DFT results

formula, symmetry, theory, remark, onset of direct absorption at 1 per μm [eV], calculated onset above band gap [eV], onset of direct absorption at 10 per μm [eV], direct absorption at 589 nm [per μm], efficiency of an ideal solar cell 0.5 μm thick by direct absorption [%]
Zn3ScAlO6, R3m, r²SCAN shifted to the HSE06 gap, -, 3.92, 0.02, 5.44, 0.00, 0.1
CaInF3 (calcium indium fluoride), R3m, r²SCAN shifted to the HSE06 gap, -, 4.38, 0.42, 4.43, 0.00, 0.0
CsCO, I4/mmm, r²SCAN shifted to the HSE06 gap, -, 4.42, 0.76, 4.51, 0.00, 0.1
C22H8F14N2O4, P-1, r²SCAN+rVV10 shifted to the HSE06 gap, -, 2.95, 0.18, 2.95, 0.00, 4.7
C2H8NNaO6P2, P-1, r²SCAN+rVV10 shifted to the HSE06 gap, -, 7.61, 0.39, 8.47, 0.00, 0.0
CsSrDyBr6 (cesium strontium dysprosium bromide), P-31c, r²SCAN+rVV10 shifted to the HSE06 gap, 4f levels left out, 6.03, 0.02, 6.09, 0.00, 0.0
AgLuP2S6, P-31c, r²SCAN+rVV10 shifted to the HSE06 gap, -, 3.37, 0.08, 3.87, 0.00, 1.8
Cs2RbCdF5 (cesium rubidium cadmium fluoride), Immm, r²SCAN shifted to the HSE06 gap, -, 7.15, 0.98, 7.76, 0.00, 0.0
Cs2VOF5, I4mm, r²SCAN shifted to the HSE06 gap, -, 5.88, 0.93, 5.95, 0.00, 0.0
BeAcBrF4, C2/m, r²SCAN shifted to the HSE06 gap, -, 5.89, 0.60, 6.94, 0.00, 0.0
K2InCl3 (potassium indium chloride), Pmmn, r²SCAN+rVV10 shifted to the HSE06 gap, -, 3.84, 0.02, 4.04, 0.00, 0.2
Ac2HgF8 (actinium mercury fluoride), C2/m, r²SCAN shifted to the HSE06 gap, -, 6.05, 0.62, 6.40, 0.00, 0.0
CdMgSeS, P3m1, r²SCAN+rVV10 shifted to the HSE06 gap, -, 2.80, 0.03, 3.97, 0.00, 6.9
C8H18N4O5, C2, r²SCAN+rVV10 shifted to the HSE06 gap, -, 5.35, 0.15, 5.56, 0.00, 0.0
CsK3Tl2Cl6 (cesium potassium thallium chloride), C2/m, r²SCAN+rVV10 shifted to the HSE06 gap, -, 5.15, 0.08, 5.35, 0.00, 0.0
FrLiNd2O4, Cmcm, r²SCAN shifted to the HSE06 gap, 4f levels left out, 4.93, 0.42, 5.27, 0.00, 0.0
NaFeCr2O8 (sodium iron chromium oxide), C2/m, r²SCAN+U shifted to the HSE06 gap, -, 3.32, 0.22, 3.41, 0.00, 2.3
La2(SeO3)3 (lanthanum selenite), P-1, r²SCAN shifted to the HSE06 gap, -, 5.57, 0.10, 5.75, 0.00, 0.0
RbBe2NpCl8 (rubidium beryllium neptunium chloride), R-3, r²SCAN+rVV10 shifted to the HSE06 gap, -, 5.14, 1.26, 5.27, 0.00, 0.0
Ag2S2O7, P-1, r²SCAN shifted to the HSE06 gap, -, 5.31, 1.10, 7.26, 0.00, 0.0
C14H21NO3Si, P-1, r²SCAN+rVV10 shifted to the HSE06 gap, -, 3.44, 0.12, 3.72, 0.00, 1.5
Fr2PoBr4Cl2, I4/mmm, r²SCAN+rVV10 shifted to the HSE06 gap, -, 3.68, 0.35, 3.75, 0.00, 0.6
C3H4CuN3S, P21/c, r²SCAN+rVV10 shifted to the HSE06 gap, -, 3.91, 0.15, 4.06, 0.00, 0.1
Gd5O10Se2Cl3, C2/m, r²SCAN shifted to the HSE06 gap, -, 5.77, 0.43, 6.13, 0.00, 0.0